Within RPBE on r2SCAN geometries, dissolved Ge in TiAl3 (space group I4/mmm) (rich limits set by the pure elements or spontaneous vacancies, ignoring other compounds) (remark: the same calculation in r2SCAN missed its lab check; this route is in doubt) is found to have an equilibrium activation energy of diffusion by Al vacancies, from its most stable site (Ti-rich) of 2.57 eV and an equilibrium activation energy of diffusion by Al vacancies, from its most stable site (Al-rich) of 3.09 eV. Dissolved Hf in CuAl2 (space group I4/mcm) (rich limits set by the pure elements or spontaneous vacancies, ignoring other compounds) was studied in optB86b-vdW on r2SCAN geometries (remark: the same calculation in r2SCAN missed its lab check), where its equilibrium activation energy of diffusion by Al vacancies, from its most stable site (Cu-rich) equals 1.73 eV and its equilibrium activation energy of diffusion by Al vacancies, from its most stable site (Al-rich) equals 1.97 eV.